| compound | system | theory | remark | reaction energy of the conversion [eV] |
|---|---|---|---|---|
| bare (010) surface of β-Ga2O3 | reaction Ga* + ZrCl4(g) → [1 Zr in Ga's place, with 1 Cl adsorbed]* + GaCl3(g) at a top Ga atom (originally bonded to 3 O), 1.37 nm² surface cell | r²SCAN+rVV10 | not checked against measurements; the surface is metastable, as it has a lower form | -2.17 |
| bare wz-ZnO(10-10) | reaction Zn* + BBr3(g) → [1 B in Zn's place, with 1 Br adsorbed]* + ZnBr2(g) at a top Zn atom (originally bonded to 3 O), 1.34 nm² surface cell | RPBE//r²SCAN+rVV10 | not checked against measurements | -3.98 |
| bare monoclinic HfO2(-111) | reaction Hf* + SiCl4(g) → [1 Si in Hf's place]* + HfCl4(g) at a top Hf atom (originally bonded to 6 O), 1.31 nm² cell | RPBE//r²SCAN+rVV10 | not checked against measurements | 0.53 |
| bare anatase TiO2(101) surface | reaction Ti* + MoF6(g) → [1 Mo in Ti's place, with 2 F adsorbed]* + TiF4(g) at a top Ti atom (originally bonded to 5 O), 1.55 nm² surface cell | ωB97M-V//r²SCAN+rVV10 | not checked against measurements | -2.34 |
| bare bixbyite Y2O3(111) | reaction Y* + SiF4(g) → [1 Si in Y's place, with 1 F adsorbed]* + YF3(g) at a top Y atom (originally bonded to 5 O), 1.94 nm² cell | HSE06-D3(BJ)//r²SCAN+rVV10 | not checked against measurements | 0.61 |
| unpassivated CuO(111) surface | reaction Cu* + BCl3(g) → [1 B in Cu's place, with 1 Cl adsorbed]* + CuCl2(g) at a top Cu atom (originally bonded to 3 O), 1.39 nm² surface cell | HSE06-D3(BJ)//r²SCAN+rVV10 | not checked against measurements; r2SCAN+rVV10 distorts this crystal's cell | -1.66 |
| unpassivated NiO(100) surface | reaction Ni* + SiCl4(g) → [1 Si in Ni's place, with 2 Cl adsorbed]* + NiCl2(g) at a top Ni atom (originally bonded to 5 O), 1.38 nm² surface cell | ωB97M-V//r²SCAN+rVV10 | not checked against measurements | -0.71 |
| unpassivated MgO(100) surface | reaction Mg* + AlCl3(g) → [1 Al in Mg's place, with 1 Cl adsorbed]* + MgCl2(g) at a top Mg atom (originally bonded to 5 O), 1.41 nm² surface cell | ωB97M-V//r²SCAN+rVV10 | not checked against measurements | -0.74 |
| (110)-oriented rutile SnO2 with a bare surface | reaction Sn* + 2 BCl3(g) → [2 B in Sn's place, with 2 Cl adsorbed]* + SnCl4(g) at a top Sn atom (originally bonded to 5 O), 1.29 nm² surface cell | rev-vdW-DF2//r²SCAN+rVV10 | not checked against measurements; sensitive to the slab's thickness | -3.88 |
| bare α-Al2O3(0001) | reaction Al* + ZrCl4(g) → [1 Zr in Al's place, with 1 Cl adsorbed]* + AlCl3(g) at a top Al atom (originally bonded to 3 O), 1.37 nm² cell | r²SCAN+rVV10 | not checked against measurements | -0.35 |
| clean In2O3(111) slab with the bixbyite structure | reaction In* + BBr3(g) → [1 B in In's place]* + InBr3(g) at a top In atom (originally bonded to 5 O), 1.78 nm² surface cell | HSE06-D3(BJ)//r²SCAN+rVV10 | not checked against measurements | -1.01 |
| a-SiO2, 1.4 free OH per square nanometre | reaction Si* + ZrCl4(g) → [1 Zr in Si's place]* + SiCl4(g) at a top Si atom (originally bonded to 4 O), 1.45 nm² surface cell | ωB97M-V//r²SCAN+rVV10 | not checked against measurements; one patch of a glass that a learned potential made; the site is in a strained three-membered ring; the surface is metastable, as it has a lower form | 0.80 |
| unpassivated CaO(100) surface | reaction Ca* + AlCl3(g) → [1 Al in Ca's place, with 1 Cl adsorbed]* + CaCl2(g) at a top Ca atom (originally bonded to 5 O), 1.37 nm² surface cell | ωB97M-V//r²SCAN+rVV10 | not checked against measurements | -1.15 |